First-principles data

HSE06 hybrid DFT predicts that the orthorhombic In5P4Sb (010) surface in Imm2, no. 44 (10.6 Å thick film) has a mean nearest-neighbour (NN) spacing of 2.566 Å, a film thickness (nucleus to nucleus) of 9.045 Å and a minimum interatomic distance of 2.532 Å.
r2SCAN meta-GGA gives a (11-20) slab of ZrTa2WC4 (thickness ~8 Å, Hf replacing the outermost Ta atoms) a DOS within ~0.2 eV of EF of 0.349 states/eV per atom.
r2SCAN meta-GGA predicts that the orthorhombic La7Bi3N2 (100) surface in Cmmm, no. 65 (7.7 Å thick film) has a surface energy σ of 0.7 J/m².
r2SCAN+D3(BJ) predicts that the point defect Sn_Ta (site 2 of 2) in 4Hb-TaS2 (1 of 12 replaced) has a length of lattice vector a of 3.366 Å, a lattice parameter c of 23.87 Å, an avg. dopant–NN distance (6 neighbors) of 2.614 Å and a relative variation of the volume per atom of 2.005 %.
PET-OMat-S (machine-learned potential) gives orthorhombic Sc8MnFeCu6 in Fmmm, no. 69 a Hill shear modulus of 34.24 GPa, a VRH-averaged elastic modulus E of 89.85 GPa, a maximum zone-centre phonon frequency ω_max of the modelled cell of 241.3 cm⁻¹, an enthalpy of mixing ΔH_mix from the Pmmm end members Sc4FeCu3 and Sc4MnCu3 of 8.224 meV/atom, an isotropic Poisson ratio (VRH) of 0.312 and an aggregate compressional wave velocity VP of 4.899 km/s.
r2SCAN-L gives tetragonal Al2ScCd in I4/mmm, no. 139 a formation energy per atom of -0.3 eV per atom.
GGA-PBEsol predicts that the point defect Cu_Se^× (next to 3 Cu and 1 Ge) in tetragonal TiCu6GeSe8 in I-4m2, no. 119 (supercell size: 32 atoms, reference: pure elements) has a ΔEf of 2.3 eV.
r2SCAN meta-GGA gives the rhombohedral NiCu2Sn4 (0001) surface in R-3m, no. 166 (8.8 Å thick film) an electron work function of 4.1 eV.
DFT-LDA predicts that tetragonal CsRbRuCl4Br2 in I-4m2, no. 119 has a magnetic moment of 0.2 Bohr magnetons per atom.
HSE06 hybrid DFT predicts that the point defect v_Ru^× (site 1 of 3) in tetragonal Ti4Ru5Si in P4/mmm, no. 123 (40-atom simulation cell) has a DOS within ~0.4 eV of EF of 0.189 states/eV per atom.
GGA-PBEsol predicts that the point defect v_As^× (site 6 of 6) in monoclinic Ga7As6Sb in Cm, no. 8 (42-atom simulation cell) has a calculated electronic gap between occupied and empty levels of 0.000 eV.
SOGGA predicts that a neutral S interstitial in Li2CoGeS4 in Pc (32-atom cell) has a total spin magnetic moment of the cell of 9.999 Bohr magnetons and a largest on-site spin moment of 2.200 Bohr magnetons.
r2SCAN meta-GGA predicts that the rhombohedral Ir3RhCo4 (11-20) surface in R3m, no. 160 (5.3 Å thick film) has a magnetic moment of 1.2 Bohr magnetons per atom.
HSEsol gives rhombohedral Sc4PdZnAl2 in R-3m, no. 166 a DOS within ~0.4 eV of EF of 0.425 states/eV per atom.
r2SCAN meta-GGA gives the trigonal ScCo2ZnGe2 (11-20) surface in P-3m1, no. 164 (7.9 Å thick film) a DOS within ~0.2 eV of EF of 0.742 states/eV per atom.
r2SCAN+rVV10 predicts that the rhombohedral RhNiSi4 (11-20) surface in R-3m, no. 166 (3.9 Å thick film) has a surface energy σ of 1.6 J/m².
r2SCAN meta-GGA gives the point defect v_Ca^× in tetragonal Sr2CaSbBr3 in P4/mmm, no. 123 (supercell size: 28 atoms, reference: pure elements) a ΔEf of 4.5 eV.
r2SCAN+rVV10 predicts that the monoclinic Sc3Ag2Ga4 (001) surface in C2/m, no. 12 (21.8 Å thick film) has a surface energy σ of 1.3 J/m².
GGA-PBEsol predicts that Ca2SiGeO6 in Fm-3m has a bulk modulus B of 211 GPa.
HSEsol predicts that the tetragonal Ti4CoZn3 (110) surface in P4/mmm, no. 123 (10.7 Å thick film) has a calculated bandgap of 0.0 eV.
PBEsol+DMFT predicts that tetragonal LaCoAs2 in I4/mmm, no. 139 has a largest long-lived d-shell local moment in the paramagnetic state of 0.477 Bohr magnetons and a maximum equal-time d-shell moment of 1.467 Bohr magnetons.
rev-vdW-DF2 predicts that the point defect v_Se^× in tetragonal CuGaSnSe4 in I-4, no. 82 (supercell size: 35 atoms, reference: pure elements) (remark: doubtful: it includes the strain energy of another functional's geometry) has a ΔEf of 1.5 eV.
r2SCAN meta-GGA gives an atomically thin sheet of 4H-AgI (3 ML) an average electron effective mass of 0.29 m_e.
HSE06 hybrid DFT gives Cd substituting for Al in In3AlAsSb3 in P3m1 (1 in 4) a DOS within ~0.4 eV of EF of 0.152 states/eV per atom.
MS1 predicts that the point defect Mg_Au in rhombohedral Ni2AuSn4 in R-3m, no. 166 (1 of 4 replaced) has a DOS within ~0.4 eV of EF of 0.363 states/eV per atom.
N12 gives Se substituting for Te in MgPd7As2Te2 in I4/mmm (1 in 4) (remark: doubtful: it includes the strain energy of another functional's geometry) a substitution energy of 0.4 eV.
HSE06 hybrid DFT predicts that the cubic LaOH (110) surface in F-43m, no. 216 (9.9 Å thick film) has a surface energy σ of 0.8 J/m².
PBEsol+DMFT predicts that orthorhombic Ca2VO3 in Immm, no. 71 has a largest long-lived d-shell local moment in the paramagnetic state of 2.926 Bohr magnetons and a maximum equal-time d-shell moment of 2.998 Bohr magnetons.
HSE06 hybrid DFT gives the tetragonal CaAu2GaAl (100) surface in I-4m2, no. 119 (6.2 Å thick film) a DOS within ~0.2 eV of EF of 0.360 states/eV per atom.
optB88-vdW predicts that monoclinic TaMoReSe6 in Cm, no. 8 has a formation energy per atom of -0.6 eV per atom.
GGA-PBEsol predicts that the rhombohedral Fe2PtNi (10-10) surface in R-3m, no. 166 (6.8 Å thick film) has a mean nearest-neighbour (NN) spacing of 2.447 Å, a film thickness (nucleus to nucleus) of 6.013 Å and a minimum interatomic distance of 2.380 Å.
MACE-MPA-0 (machine-learned potential) gives the point defect Sn_Mg^× in hexagonal Mg3RuRh2Sn3 in P-62m, no. 189 (supercell size: 27 atoms, reference: pure elements) a ΔEf of 0.4 eV.